Calculated properties

r²SCAN+rVV10 predicts that the band of the rock of NH2 bonded to Si (2 modes per cell) at the reacting site after the step N-H* + Si(nPr)(OMe)3 → N-Si(nPr)(OMe)2* + MeOH on β-Si$_{3}$N$_{4}$(0001) surface terminated with 6.0 NH$_{2}$ and 6.0 NH per nm² (1.5 nm² cell) (remark: such values missed their lab check in r2SCAN+rVV10; the product may have lower forms) has a lowest harmonic normal-mode frequency within the band of 900 1/cm, a harmonic wavenumber of the highest mode in the band of 932 1/cm, a harmonic wavenumber ν̃ probed by a surface-normal electric field of 928 1/cm and a harmonic vibrational wavenumber for polarisation in the surface plane of 912 1/cm. HISS predicts that gallium-site tungsten in cubic GaAs (net spin 2 μB at charge +1 and 1 μB at charge 0) (remark: the spin is unsure; this method missed its lab check) has a trap level E$_{t}$ − E$_{v}$ (+/0) of 1.07 eV and a donor ionization energy (+/0) of 0.64 eV. r2SCAN gives carbon-site rhodium in 4H-SiC (4H polytype, quasi-cubic (k) C site, charge -1, Rh relaxed off the site) a Rh self-force constant along the softest principal axis of 20.1 eV/Å², a Rh self-force constant in the principal direction of intermediate stiffness of 20.6 eV/Å² and an on-site force constant of Rh along the stiffest direction of 28.3 eV/Å². LAK on r²SCAN geometries gives a Zn atom (bonded to 4 O at 1.88 to 2.09 Å) in amorphous In-Ga-Zn oxide (In:Ga:Zn = 2:1:3) (defect-free, quenched sample 7) (remark: such values missed their lab check; a learned potential made the glass; the sign means little, as η is near 1) a zinc-67 quadrupolar coupling C_Q of -23.8 MHz. r2SCAN predicts that a vacancy of O next to a vacancy of O in monoclinic HfO2 (space group P21/c) (on the O site with 4 Hf neighbours at a mean 2.20 Å and the O site with 4 Hf neighbours at a mean 2.20 Å, net spin 0 μB at charge 0 and 1 μB at charge -1, in a metastable form at charge 0) (remark: the host also self-traps holes; such values missed their lab check) has a PL band width W(0 K) for hole capture by the -1 state of 0.43 eV. r²SCAN on HSE06 geometries gives Ca on Y's site next to Zr on Y's site in cubic Y2O3 (space group Ia-3) (charge -1, spin 1/2, on the Y site with 6 O at a mean 2.28 Å and the Y site with 6 O at a mean 2.28 Å, about C1 symmetry, nucleus: Y with 6 O at 2.24 to 2.37 Å, 3.81 Å from the atom with the most spin) a net spin within the atom's Voronoi cell of 0.110 electrons. PW6B95-D3(BJ)//ωB97X-D3(BJ) predicts that the gas-phase protolysis Rh(MeCp)(chd) + HI → Rh(chd)I + MeCpH (MeCpH: 1-methylcyclopentadiene, chd: 1,3-cyclohexadiene) (remark: the same calculation in ωB97M-V missed its lab check on transition metals' reaction enthalpies) has a ΔH$_{rxn}$ at 298 K of 56.3 kJ mol⁻¹. HSE06 predicts that a Si-site vacancy close to the SiO$_{2}$/4H-SiC interface, model 3 with SiO$_{2}$ on both polar faces (5.8 Å into the 4H-SiC from interface 1, the Si face, (0001), of 4H-SiC against SiO2, at a site bonded to 4 C) (remark: one site in one model; the defect moves or rebonds away from this site; includes a wider rearrangement of the stack; this method missed its lab check) has an effective electron correlation energy, U_eff, of the defect in charge state +1 of 0.72 eV and an effective electron correlation energy, U_eff, of the defect in charge state 0 of 0.26 eV. HSE06 gives silicon-site zinc in zinc-blende SiGe (an ordered alloy, charge 0, spin 1, about C3v symmetry, nucleus: Zn with 4 Ge at 2.37 to 2.46 Å, part of the defect, 2.46 Å from the atom with the most spin) (remark: probably depends on the cell's size; rough, as it's sensitive to the k-mesh) a C$_{Q}$(⁶⁷Zn) of -21.3 MHz and a quadrupole asymmetry parameter of 0.00. ωB97X-D3(BJ) predicts that the gas-phase ligand exchange PtH2(CH3)Cp + SiH4 → PtH3Cp + SiH3CH3 has an entropy of the singlet transition state relative to the separated reactants at 298 K and 1 bar of -158.0 J/(mol K) and a ZPE contribution to ΔH‡ relative to the separated reactants on the singlet surface of 4.5 kJ mol⁻¹. r²SCAN+rVV10//rev-vdW-DF2 predicts that SiH2I2 adsorbed on Ru/Si-terminated CsCl-type RuSi(110) precovered with 16.5 Ru per nm² (0.97 nm² cell) (remark: the same calculation in rev-vdW-DF2 missed its lab check on clean surfaces; may include the slab's own magnetism; the program warned about an electronic state; an adsorbed state may be short-lived; it may split as it lands) has an adsorption energy E$_{ads}$ (negative = bound) of -1.96 eV. ωB97M-V/C-PCM//B3LYP-D4 with no outer waters predicts that the conversion of [TaO(OH)$_{4}$(H$_{2}$O)]⁻ by C$_{2}$H$_{6}$O$_{2}$ into [Ta(C$_{2}$H$_{4}$O$_{2}$)(OH)$_{4}$]⁻ plus 2 H$_{2}$O in aqueous solution (ligand, in any protonation state: ethylene glycol) (remark: not checked against measurements, and ωB97M-V/SMD's mean absolute error on binding constants is 9.3 log units) has a log10 equilibrium constant (25 °C) of 6.4. r2SCAN gives a Ga atom (bonded to 4 O; 3.92 Å from the defect) at interstitial H (charge -1; as H on metal; nearest metals Ga at 1.5 Å, In at 2.0 Å, In at 2.8 Å, Ga at 3.1 Å and In at 3.5 Å) in amorphous indium-gallium oxide (1:1 In:Ga) (remark: not checked against measurements; a learned potential made the glass; usually not the lowest form at this charge; without the cell's charged background, about 0.2 eV higher per unit of positive charge; with the core hole its sign may differ) an initial-state ΔBE(Ga 1s) vs. the Ga mean in the defect-free film of 0.33 eV and an initial-state contribution to the Ga 1s binding energy shift, referenced to the same atom with no defect present of -0.03 eV. TASK on r²SCAN geometries predicts that Cd_B-doped cubic BN (F-43m) at 3.12% B-site occupancy (2.7×10^21 cm^-3) (periodic array of neutral dopants, at the undoped r2SCAN lattice, no spin-orbit coupling) (remark: not checked against measurements) has an energy shift of the bottom of the conduction band on doping, with the cores of the host atoms lined up of 0.173 eV, an unfolded weight at the conduction band edge E$_{c}$ of 92 %, a Cd share of the CB edge of 6.4 % and an E$_{c}$(minority spin) − E$_{c}$(majority spin) of 0.008 eV. PBEsol predicts that Ti at the fcc Al Σ13(510)[001] STGB (0.82 solute atoms per nm²) (remark: the same calculation in r2SCAN missed its lab check) has a most negative segregation energy among the sites, from the most stable site in bulk Al (negative = attractive) of -0.13 eV. optB88-vdW//rev-vdW-DF2 gives the dissociation of Rh(acac)(CO)* into Rh(CO)* and acac* on the Rh(100) surface (acac: acetylacetonate) (remark: this method puts whole depositions too far uphill) a reaction energy for separately adsorbed reactants and products of 0.40 eV. r²SCAN+rVV10 predicts that a surface O atom (bonded to 4 Zn; 1.7 Å below the adsorbate-free surface's top heavy atom) beside reacted HBr (split into Br (on Zn) and H (on O)) on ZnO(10$\bar{1}$0) (wurtzite), fluorinated, 11.9 F per square nanometre (coverage 0.75 per nm²) (remark: the surface is metastable, as it has a lower form; other products may be lower) has a minimum O–Zn bond length of 1.90 Å and a maximum O–Zn bond length of 2.15 Å. RPBE + transition-state theory with r²SCAN vibrations predicts that the Ni adatom on Ni/Si-terminated δ-Ni2Si(101) (ideal cut, lowest-energy termination) (remark: the same calculation in r2SCAN missed its lab check on pure metals' adatoms; a lower path may exist; uses lower magnetic states in which it wasn't relaxed) has a log10 of the single-defect diffusivity transverse to [010] in cm² s⁻¹ at 300 °C of -12.8, a log10 of the surface-layer thickness–diffusivity product for mass transport (δD, cm^3 s^-1), 100 °C, across [010], at exact stoichiometry of -33.7, a log10 of the surface-layer thickness–diffusivity product for mass transport (δD, cm^3 s^-1), 300 °C, across [010], at exact stoichiometry of -25.0 and a log10 of the surface-layer thickness–diffusivity product for mass transport (δD, cm^3 s^-1), 400 °C, across [010], at exact stoichiometry of -22.6. binary-encounter-Bethe (BEB) theory on G0W0 levels//ωB97X-D3(BJ) predicts that gaseous GeH3(OSiMe3) (name: (trimethylsiloxy)germane) (remark: not checked against measurements) has an energy of the electron-impact ionisation cross-section maximum of 70 eV. HSE06 predicts that a complex of an interstitial hydrogen atom and oxygen-site nitrogen in θ-Al$_{2}$O$_{3}$ (space group No. 12) (charge +1, spin 1/2, on the O site with 3 Al at a mean 1.79 Å, about C1 symmetry, nucleus: Al with 3 O at 1.72 to 1.85 Å and 1 N at 1.82 Å, 1.82 Å from the atom with the most spin) (remark: this charge is never the stable one; the isotropic part lacks core polarization) has an aluminum-27 A-tensor principal value closest to zero of -36.4 MHz, a principal ²⁷Al hyperfine coupling of second-largest magnitude of -37.4 MHz and a ²⁷Al principal hyperfine constant A$_{ii}$ (largest in magnitude) of -39.7 MHz. r²SCAN+rVV10//rev-vdW-DF2 gives the reaction HCl* → Cl* + H* on Al/Cu-terminated η2-CuAl(001) (axes b < c < a) (remark: the same calculation in rev-vdW-DF2 missed its lab check) an activation barrier relative to the adsorbed reactant of 0.04 eV and an energy of the activated complex relative to the reactant in the gas phase of -0.30 eV. LAK on r²SCAN geometries predicts that an O atom (bonded to 3 Ga; 2.86 Å from the defect) at an O vacancy holding one H (charge -1; as H on metal; the missing O was bonded to 1 In and 2 Ga; nearest metals Ga at 1.7 Å, In at 1.8 Å, Ga at 2.1 Å, Ga at 3.0 Å and Ga at 3.5 Å) in amorphous mixed oxide of indium, gallium and zinc in the atomic proportions 2:3:1 (remark: such values missed their lab check; a learned potential made the glass; the structure isn't a minimum in HSE06; metals trap two of the electrons, and in HSE06 such forms are almost never as stable as charge +1; includes a lasting rearrangement of the glass) has a nuclear quadrupole coupling constant C_Q of ¹⁷O of 5.01 MHz. r2SCAN predicts that an ordered alloy with Ge on 1 of 16 Mo sites in Mo (space group Im-3m) (neutral Mo15Ge cell of symmetry Pm-3m) has an average lattice parameter a referred to the host unit cell of 3.145 Å. TASK gives interstitial H near the interface of orthorhombic HfO2(100) on amorphous Al2O3 (0.7 Å into the orthorhombic HfO2 from interface 1, bonded to 1 O at charge +1, bonded to 2 Hf at charge -1) (remark: one site in one model; shallow levels aren't counted; its depth differs with its charge) an equilibrium defect charge state for E$_{F}$ at the orthorhombic HfO$_{2}$ VBM of 1 e and a favoured charge state with the Fermi level at the conduction band edge of orthorhombic HfO$_{2}$ of -1 e. r2SCAN predicts that a complex of a missing oxygen atom and gallium-site lithium in β-Ga$_{2}$O$_{3}$ (charge 0, on the O site with 3 Ga at 1.84 to 1.94 Å and the Ga site with 4 O at 1.84 to 1.87 Å) has a ⟨q$_{Bader}$⟩ over 2 O atoms at 2.1 Å from the defect centre of -1.33 e, a net Bader charge of one oxygen atom located 2.4 Å from the centre of the defect of -1.33 e, a ⟨q$_{Bader}$⟩ over 4 Ga atoms at 3.0 Å from the defect centre of 1.92 e, a ⟨q$_{Bader}$⟩ over 2 O atoms at 3.1 Å from the defect centre of -1.29 e, a net Bader charge of one oxygen atom located 3.6 Å from the centre of the defect of -1.30 e and a ⟨q$_{Bader}$⟩ over 2 O atoms at 3.7 Å from the defect centre of -1.31 e. LAK on r²SCAN geometries predicts that an H atom (neighbours Ga at 1.65 Å (which has 3 O), Zn at 1.71 Å (3 O); nearest O at 2.80 and 2.81 Å) at an O vacancy holding two H (charge 0; as two H on metals; the missing O was bonded to 1 Ga and 3 Zn; nearest metals Ga at 1.8 Å, Zn at 2.0 Å, Zn at 2.7 Å, Zn at 2.8 Å and Zn at 3.1 Å) in amorphous gallium-zinc oxide (1:5 Ga:Zn) (remark: such values missed their lab check, which had only other elements; a learned potential made the glass) has a NQCC C_Q for ²H of 0.067 MHz and a η (EFG) of 0.50. PBE0-D3(BJ)//ωB97X-D3(BJ) predicts that the gas-phase silylation Ti(CH3)Cl3 + SiH2Cl2 → Ti(SiHCl2)(CH3)Cl2 + HCl (remark: not checked against measurements) has a ΔH$_{rxn}$ at 298 K of 172.4 kJ mol⁻¹. HSE06 gives boron-site chromium in c-BN (net spin 3 μB at charge 0 and 4 μB at charge -1) (remark: such values missed their lab check) an emission bandwidth at 0 K for electron capture by a center of charge 0 of 0.51 eV and a PL band width W(0 K) for hole capture by the -1 state of 0.53 eV. binary-encounter-Bethe (BEB) theory on G0W0 levels//ωB97X-D3(BJ) gives gaseous SiMe3(NHtBu) (name: (tert-butylamino)trimethylsilane) (remark: not checked against measurements) a ⟨σ$_{ion}$ v⟩ for Maxwellian electrons at kT_e = 2 eV of 6.1e-16 m³/s, a ⟨σ$_{ion}$ v⟩ for Maxwellian electrons at kT_e = 3 eV of 5.1e-15 m³/s, a ⟨σ$_{ion}$ v⟩ for Maxwellian electrons at kT_e = 5 eV of 3.5e-14 m³/s and a ⟨σ$_{ion}$ v⟩ for Maxwellian electrons at kT_e = 10 eV of 1.9e-13 m³/s. harmonic transition-state theory on r²SCAN+rVV10//rev-vdW-DF2 gives the elementary step cyclo[CH(SiCl$_{2}$)CHCHCHCH]* → cyclo[CH(SiCl)CHCHCHCH]* + Cl* on tetragonal MoSi$_{2}$(110) with mixed Mo/Si termination (remark: the same calculation in rev-vdW-DF2 missed its lab check on barriers) a log10 k$_{f}$(200 °C) in s⁻¹ of 11.9, a log10 k$_{f}$(300 °C) in s⁻¹ of 12.0, a log10 k$_{f}$(400 °C) in s⁻¹ of 12.1 and a base-10 logarithm of the per-site reverse rate constant in s⁻¹ at 300 °C and unit coverages of 11.2. RPBE//r²SCAN+rVV10 predicts that the reaction O-H* + WF6 → O-WF5* + HF (first ligand exchange) on α-quartz SiO2(0001) with 9.7 geminal silanols per nm² (1.44 nm² cell) (remark: not checked against measurements) has a pre-reaction adsorption energy (negative = energetically favorable) of 0.20 eV, a ΔE$_{rxn}$ (separated reactants → separated products) of 0.90 eV, an E$_{rxn}$ at the preferred site among those considered (non-interacting reactants to non-interacting products) of 1.19 eV, an E(adsorbed products before desorption) − E(separated reactants) of 1.63 eV and a gaseous product desorption energy of -0.73 eV. LDA predicts that vacancy-compensated Si-doped rocksalt Zn$_{0.67}$Mg$_{0.33}$O (Si on 2.08% and vacancies on 2.08% of all cation sites) (stress-free, one quasi-random Zn30Mg16SiO48 cell) (remark: not checked against measurements) has a lattice parameter a of 4.188 Å.